DFT results

## amorphous phase of InGaZnO₄ (270 K/ps quench), O atom (bonded to 1 In, 1 Ga and 1 Zn at 1.81 to 2.07 Å), defect-free, quenched sample 6
r2SCAN with semicore states results
remark: such values missed their lab check; a learned potential made the glass
C_Q (e²qQ/h) of ¹⁷O: 5.15 MHz